Formula; Theory; Remark; Harmonic free energy of adsorption at 10 Pa (200 °C) [eV]; Harmonic free energy of adsorption at 10 Pa (300 °C) [eV]; Harmonic free energy of adsorption at 10 Pa (400 °C) [eV]
HI adspecies on the Al termination of Al3Ti(110); r²SCAN+rVV10//rev-vdW-DF2; "the same calculation in rev-vdW-DF2 missed its lab check on binding energies; some starts fell apart, so it may be short-lived"; 0.75; 0.96; 1.16
ZnI2 adsorbed on the Mo(110) surface; optB88-vdW//rev-vdW-DF2; "the same calculation in rev-vdW-DF2 missed its lab check on binding energies; a bond is so stretched that an adsorbate may be little more than its pieces; some starts fell apart, so it may be short-lived"; -2.44; -2.20; -1.95
adsorbed MoF5 on silicon-terminated MoSi2(10-11) (hexagonal polymorph); r²SCAN+rVV10//rev-vdW-DF2; "the same calculation in rev-vdW-DF2 missed its lab check on binding energies; the surface itself rearranges"; -1.46; -1.16; -0.86
NH3 adsorbed on Si-terminated NiSi2(111); RPBE//rev-vdW-DF2; the same calculation in rev-vdW-DF2 missed its lab check on binding energies; 0.75; 0.97; 1.18
cyclo[C(CH3)(SiH3)CHCHCHCH] on Si-terminated PtSi(011) (axes b < a < c); r²SCAN+rVV10//rev-vdW-DF2; the same calculation in rev-vdW-DF2 missed its lab check on binding energies; -0.75; -0.46; -0.16
CH2NH adsorbed on the Ru(10-11) surface; rev-vdW-DF2; this method missed its lab check on binding energies; -1.14; -0.86; -0.59
HN(CH3)2 adsorbed on Al/Ir-terminated IrAl(110); optB88-vdW//rev-vdW-DF2; the same calculation in rev-vdW-DF2 missed its lab check on binding energies; 0.03; 0.28; 0.52
adsorbed I2 on Ni/Si-terminated NiSi(111); optB88-vdW//rev-vdW-DF2; "the same calculation in rev-vdW-DF2 missed its lab check on binding energies; some starts fell apart, so it may be short-lived"; 0.14; 0.36; 0.59